We ran optB88-vdW on B8 aluminum phosphide (external pressure of 2 GPa) and found that its minimum optical phonon frequency ω_min at the Γ point (imaginary modes negative) is 166.0 1/cm. When α-platinum dioxide (P6_3mc, no. 186) (biaxially strained by +1% in the (0001) plane) is calculated with rev-vdW-DF2, the minimum optical phonon frequency ω_min at the Γ point (imaginary modes negative) is 32.42 1/cm, the lattice thermal conductivity (κ_xx + κ_yy + κ_zz)/3 at 300 K is 229.5 W/m-K, the lattice thermal conductivity κ_⊥ (normal to c) at 300 K is 342.5 W/m-K and the isotopically pure lattice thermal conductivity κ_pure at 300 K, averaged over x, y and z is 244.4 W/m-K. When trigonal SnHgSe (P3m1, no. 156) is calculated with HSE, the minimum optical phonon frequency ω_min at the Γ point (imaginary modes negative) is 50.90 1/cm. When tetragonal ZnCdMg2S4 (P-4m2, no. 115) is calculated with r²SCAN, the minimum optical phonon frequency ω_min at the Γ point (imaginary modes negative) is 55.49 1/cm, the mean high-frequency relative permittivity is 4.532, the long-wavelength refractive index n_∞ averaged over polarisation directions is 2.129 and the birefringence n_∥ − n_⊥ relative to the optic axis is -0.015.